TDDFT on the F centre (PBE0, in an embedded cluster) gives CsNaSe (cesium sodium selenide) [P4/nmm, No. 129] a mean energy of the F centre's absorption band by TDDFT of 2.25 eV, a photon energy of the lowest part of the F centre's band by TDDFT of 2.15 eV and a splitting of the F centre's band by TDDFT of 0.14 eV. TDDFT on the F centre (PBE0, in an embedded cluster) predicts that K2Cs2OBr2 [I4/mmm, No. 139] has a mean energy of the F centre's absorption band by TDDFT of 1.85 eV, a photon energy of the lowest part of the F centre's band by TDDFT of 1.746 eV and a splitting of the F centre's band by TDDFT of 0.31 eV. TDDFT on the F centre (PBE0, in an embedded cluster) gives zinc blende MgTe a mean energy of the F centre's absorption band by TDDFT of 2.11 eV, a photon energy of the lowest part of the F centre's band by TDDFT of 2.11 eV and a splitting of the F centre's band by TDDFT of 0.00 eV. TDDFT on the F centre (PBE0, in an embedded cluster) predicts that Na2LiCl3 (sodium lithium chloride) [P-3m1, No. 164] has a mean energy of the F centre's absorption band by TDDFT of 3.19 eV, a photon energy of the lowest part of the F centre's band by TDDFT of 3.04 eV and a splitting of the F centre's band by TDDFT of 0.24 eV. TDDFT on the F centre (PBE0, in an embedded cluster) predicts that Al6Ca4O12Se [I-43m, No. 217] has a mean energy of the F centre's absorption band by TDDFT of 2.63 eV, a photon energy of the lowest part of the F centre's band by TDDFT of 2.628 eV and a splitting of the F centre's band by TDDFT of 0.00 eV. TDDFT on the F centre (PBE0, in an embedded cluster) predicts that BeTe (beryllium telluride) [F-43m, No. 216] has a mean energy of the F centre's absorption band by TDDFT of 2.00 eV, a photon energy of the lowest part of the F centre's band by TDDFT of 1.997 eV and a splitting of the F centre's band by TDDFT of 0.00 eV. TDDFT on the F centre (PBE0, in an embedded cluster) predicts that Na3SF [Pnma, No. 62] has a mean energy of the F centre's absorption band by TDDFT of 3.50 eV, a photon energy of the lowest part of the F centre's band by TDDFT of 3.241 eV and a splitting of the F centre's band by TDDFT of 0.54 eV. TDDFT on the F centre (PBE0, in an embedded cluster) gives Sr2TeS [R-3m, No. 166] a mean energy of the F centre's absorption band by TDDFT of 2.15 eV, a photon energy of the lowest part of the F centre's band by TDDFT of 1.78 eV and a splitting of the F centre's band by TDDFT of 0.55 eV. TDDFT on the F centre (PBE0, in an embedded cluster) gives zinc blende MgSe a mean energy of the F centre's absorption band by TDDFT of 2.61 eV, a photon energy of the lowest part of the F centre's band by TDDFT of 2.61 eV and a splitting of the F centre's band by TDDFT of 0.00 eV. TDDFT on the F centre (PBE0, in an embedded cluster) gives KNaO (potassium sodium oxide) [P4/nmm, No. 129] a mean energy of the F centre's absorption band by TDDFT of 3.42 eV, a photon energy of the lowest part of the F centre's band by TDDFT of 3.34 eV and a splitting of the F centre's band by TDDFT of 0.12 eV. TDDFT on the F centre (PBE0, in an embedded cluster) predicts that K4CaF6 (potassium calcium fluoride) [R-3c, No. 167] has a mean energy of the F centre's absorption band by TDDFT of 3.31 eV, a photon energy of the lowest part of the F centre's band by TDDFT of 3.02 eV and a splitting of the F centre's band by TDDFT of 0.76 eV. TDDFT on the F centre (PBE0, in an embedded cluster) gives CsRbS (cesium rubidium sulfide) [P4/nmm, No. 129] a mean energy of the F centre's absorption band by TDDFT of 2.15 eV, a photon energy of the lowest part of the F centre's band by TDDFT of 2.024 eV and a splitting of the F centre's band by TDDFT of 0.19 eV. TDDFT on the F centre (PBE0, in an embedded cluster) predicts that aluminate sodalite Al6Ca4O12Te has a mean energy of the F centre's absorption band by TDDFT of 2.42 eV, a photon energy of the lowest part of the F centre's band by TDDFT of 2.417 eV and a splitting of the F centre's band by TDDFT of 0.00 eV. TDDFT on the F centre (PBE0, in an embedded cluster) predicts that matlockite-type SrClF [P4/nmm, No. 129] has a mean energy of the F centre's absorption band by TDDFT of 3.00 eV, a photon energy of the lowest part of the F centre's band by TDDFT of 2.80 eV and a splitting of the F centre's band by TDDFT of 0.62 eV. TDDFT on the F centre (PBE0, in an embedded cluster) predicts that K2BrCl [R-3m, No. 166] has a mean energy of the F centre's absorption band by TDDFT of 2.37 eV, a photon energy of the lowest part of the F centre's band by TDDFT of 2.24 eV and a splitting of the F centre's band by TDDFT of 0.19 eV. TDDFT on the F centre (PBE0, in an embedded cluster) gives B3 MgO a mean energy of the F centre's absorption band by TDDFT of 4.35 eV, a photon energy of the lowest part of the F centre's band by TDDFT of 4.35 eV and a splitting of the F centre's band by TDDFT of 0.00 eV. TDDFT on the F centre (PBE0, in an embedded cluster) predicts that CsNaTe [P4/nmm] has a mean energy of the F centre's absorption band by TDDFT of 1.94 eV, a photon energy of the lowest part of the F centre's band by TDDFT of 1.84 eV and a splitting of the F centre's band by TDDFT of 0.15 eV. TDDFT on the F centre (PBE0, in an embedded cluster) predicts that Li5ICl4 [R-3m, No. 166] has a mean energy of the F centre's absorption band by TDDFT of 3.18 eV, a photon energy of the lowest part of the F centre's band by TDDFT of 2.26 eV and a splitting of the F centre's band by TDDFT of 1.39 eV. TDDFT on the F centre (PBE0, in an embedded cluster) gives Rb4CaBr6 (rubidium calcium bromide) [R-3c, No. 167] a mean energy of the F centre's absorption band by TDDFT of 2.19 eV, a photon energy of the lowest part of the F centre's band by TDDFT of 2.09 eV and a splitting of the F centre's band by TDDFT of 0.20 eV. TDDFT on the F centre (PBE0, in an embedded cluster) predicts that Cs2CaF4 (cesium calcium fluoride) [I4/mmm, No. 139] has a mean energy of the F centre's absorption band by TDDFT of 2.75 eV, a photon energy of the lowest part of the F centre's band by TDDFT of 2.57 eV and a splitting of the F centre's band by TDDFT of 0.55 eV. TDDFT on the F centre (PBE0, in an embedded cluster) gives K2MgF4 [I4/mmm] a mean energy of the F centre's absorption band by TDDFT of 3.72 eV, a photon energy of the lowest part of the F centre's band by TDDFT of 3.58 eV and a splitting of the F centre's band by TDDFT of 0.43 eV. TDDFT on the F centre (PBE0, in an embedded cluster) predicts that Ca2OSe [P4/nmm, No. 129] has a mean energy of the F centre's absorption band by TDDFT of 2.60 eV, a photon energy of the lowest part of the F centre's band by TDDFT of 2.43 eV and a splitting of the F centre's band by TDDFT of 0.53 eV. TDDFT on the F centre (PBE0, in an embedded cluster) predicts that K4MgBr6 [R-3c] has a mean energy of the F centre's absorption band by TDDFT of 2.54 eV, a photon energy of the lowest part of the F centre's band by TDDFT of 2.22 eV and a splitting of the F centre's band by TDDFT of 0.57 eV.